At the LAK on r2SCAN geometries level, a Zn atom (bonded to 3 O; to 4 O without the defect; 1.69 Å from the defect) at an O vacancy (charge 0; the missing O was bonded to 2 In and 1 Zn; nearest metals Zn at 1.7 Å, In at 1.9 Å, In at 2.4 Å, Zn at 2.9 Å and Zn at 3.1 Å) in amorphous InGaZnO4 generated with a cooling rate of 270 K/ps (remark: such values missed their lab check; a learned potential made the glass) shows a ⁶⁷Zn quadrupole coupling constant (C_Q) of -13.1 MHz. According to r2SCAN, a Zn atom (bonded to 3 O; 2.50 Å from the defect) at interstitial H (charge -1; as a hydroxyl; nearest metals Zn at 2.5 Å, Zn at 2.5 Å, Zn at 2.6 Å, Zn at 2.8 Å and Zn at 3.0 Å) in a-InGaZnO (In:Ga:Zn = 1:3:6) (remark: such values missed their lab check; a learned potential made the glass; it may ionize in a larger cell; metals trap two of the electrons, and in HSE06 such forms are almost never as stable as charge +1) has a ⁶⁷Zn quadrupole coupling constant (C_Q) of 18.2 MHz and an asymmetry parameter of the nuclear quadrupole interaction of 0.56. At the r2SCAN level, a Zn atom (bonded to 4 O at 1.92 to 2.46 Å) in amorphous Ga-Zn oxide (Ga:Zn = 1:1) (defect-free, quenched sample 1) (remark: such values missed their lab check; a learned potential made the glass) shows a ⁶⁷Zn quadrupole coupling constant (C_Q) of 35.8 MHz and an asymmetry parameter of the nuclear quadrupole interaction of 0.25. According to r2SCAN, a Zn atom (bonded to 4 O; 3.79 Å from the defect) at an O vacancy (charge +2; the missing O was bonded to 1 In and 2 Ga; nearest metals In at 2.2 Å, Ga at 3.0 Å, Ga at 3.0 Å, Zn at 3.1 Å and Ga at 3.4 Å) in a-InGaZnO (In:Ga:Zn = 1:1:2) (remark: such values missed their lab check; a learned potential made the glass) has a ⁶⁷Zn quadrupole coupling constant (C_Q) of -24.8 MHz and an asymmetry parameter of the nuclear quadrupole interaction of 0.45. At the LAK on r2SCAN geometries level, a Zn atom (bonded to 4 O; 3.98 Å from the defect) at an O vacancy (charge 0; the missing O was bonded to 1 In and 3 Zn; nearest metals In at 1.9 Å, Zn at 2.0 Å, Zn at 2.5 Å, Zn at 2.6 Å and Zn at 3.3 Å) in amorphous In-Zn mixed oxide with a molar In-to-Zn ratio of 1:2 (remark: such values missed their lab check; a learned potential made the glass; the structure isn't a minimum in HSE06; includes a lasting rearrangement of the glass) shows a ⁶⁷Zn quadrupole coupling constant (C_Q) of 22.9 MHz. At the HSE06 on r2SCAN geometries level, a Zn atom (bonded to 4 O at 1.88 to 2.04 Å) in amorphous In-Ga-Zn oxide (In:Ga:Zn = 2:1:2) (defect-free, quenched sample 2) (remark: such values missed their lab check; a learned potential made the glass) shows a ⁶⁷Zn quadrupole coupling constant (C_Q) of -23.5 MHz. At the r2SCAN level, a Zn atom (bonded to 5 O at 1.96 to 2.29 Å) in amorphous In-Zn mixed oxide with a molar In-to-Zn ratio of 1:3 (pristine structure from quench run 2) (remark: such values missed their lab check; a learned potential made the glass) shows a ⁶⁷Zn quadrupole coupling constant (C_Q) of -16.8 MHz and an asymmetry parameter of the nuclear quadrupole interaction of 0.34. According to LAK on r2SCAN geometries, a Zn atom (neighbours O at 1.97, 2.04, 2.08 and 2.16 Å; nearest metal Ga at 3.15 Å; 3.43 Å from the defect) at interstitial H (charge +1; as a hydroxyl; nearest metals Ga at 2.4 Å, In at 2.7 Å, In at 2.7 Å, Ga at 3.0 Å and Zn at 3.3 Å) in a-InGaZnO (In:Ga:Zn = 1:3:2) (remark: such values missed their lab check; a learned potential made the glass) has a ⁶⁷Zn quadrupole coupling constant (C_Q) of 35.1 MHz and an asymmetry parameter of the nuclear quadrupole interaction of 0.40. According to r2SCAN, a Zn atom (bonded to 4 O; 2.85 Å from the defect) at interstitial H (charge +1; as a hydroxyl; nearest metals Zn at 2.2 Å, Ga at 2.4 Å, Zn at 2.4 Å, In at 2.6 Å and In at 2.8 Å) in a-InGaZnO (In:Ga:Zn = 2:1:1) (remark: such values missed their lab check; a learned potential made the glass) has a ⁶⁷Zn quadrupole coupling constant (C_Q) of -22.3 MHz and an asymmetry parameter of the nuclear quadrupole interaction of 0.82. At the HSE06 on r2SCAN geometries level, a Zn atom (neighbours O at 1.90, 1.97, 1.99 and 2.02 Å; nearest metal Zn at 2.78 Å; 2.25 Å from the defect) at an O vacancy (charge +2; the missing O was bonded to 3 In and 1 Zn; nearest metals In at 2.1 Å, In at 2.2 Å, Zn at 2.3 Å, In at 2.7 Å and Zn at 3.2 Å) in amorphous In-Zn mixed oxide with a molar In-to-Zn ratio of 2:1 (remark: such values missed their lab check; a learned potential made the glass; includes a lasting rearrangement of the glass) shows a ⁶⁷Zn quadrupole coupling constant (C_Q) of -14.1 MHz and an asymmetry parameter of the nuclear quadrupole interaction of 0.81. At the LAK on r2SCAN geometries level, a Zn atom (bonded to 5 O at 1.99 to 2.09 Å) in a-InGaZnO (In:Ga:Zn = 10:1:1) (pristine structure from quench run 4) (remark: such values missed their lab check; a learned potential made the glass) shows a ⁶⁷Zn quadrupole coupling constant (C_Q) of 20.9 MHz. According to LAK on r2SCAN geometries, a Zn atom (bonded to 4 O at 1.96 to 2.06 Å) in amorphous In-Zn mixed oxide with a molar In-to-Zn ratio of 1:1 (pristine structure from quench run 4) (remark: such values missed their lab check; a learned potential made the glass) has a ⁶⁷Zn quadrupole coupling constant (C_Q) of 35.4 MHz. At the HSE06 on r2SCAN geometries level, a Zn atom (bonded to 4 O; 2.15 Å from the defect) at an O vacancy (charge +2; the missing O was bonded to 1 In, 1 Ga and 2 Zn; nearest metals Ga at 2.0 Å, Zn at 2.1 Å, Zn at 2.6 Å, In at 2.7 Å and Zn at 3.2 Å) in amorphous In-Ga-Zn oxide (In:Ga:Zn = 1:1:4) (remark: such values missed their lab check; a learned potential made the glass; includes a lasting rearrangement of the glass) shows a ⁶⁷Zn quadrupole coupling constant (C_Q) of 35.8 MHz. According to LAK on r2SCAN geometries, a Zn atom (bonded to 4 O; 3.88 Å from the defect) at an O vacancy (charge 0; the missing O was bonded to 1 In, 1 Ga and 2 Zn; nearest metals In at 1.4 Å, Zn at 1.8 Å, Zn at 2.6 Å, Ga at 3.0 Å and Ga at 3.6 Å) in a-InGaZnO (In:Ga:Zn = 3:1:2) (remark: such values missed their lab check; a learned potential made the glass) has a ⁶⁷Zn quadrupole coupling constant (C_Q) of -14.1 MHz. According to LAK on r2SCAN geometries, a Zn atom (bonded to 4 O at 1.92 to 2.06 Å) in a-InGaZnO (In:Ga:Zn = 4:2:3) (pristine structure from quench run 3) (remark: such values missed their lab check; a learned potential made the glass) has a ⁶⁷Zn quadrupole coupling constant (C_Q) of 19.6 MHz. According to HSE06 on r2SCAN geometries, a Zn atom (bonded to 4 O; 3.70 Å from the defect) at an O vacancy holding two H (charge +2; as one H on metal and a hydroxyl; the missing O was bonded to 2 Ga and 1 Zn; nearest metals Ga at 1.4 Å, Zn at 1.9 Å, Ga at 2.3 Å, Zn at 3.6 Å and Zn at 3.6 Å) in amorphous Ga-Zn mixed oxide with a molar Ga-to-Zn ratio of 1:5 (remark: such values missed their lab check; a learned potential made the glass; includes a lasting rearrangement of the glass) has a ⁶⁷Zn quadrupole coupling constant (C_Q) of 28.3 MHz.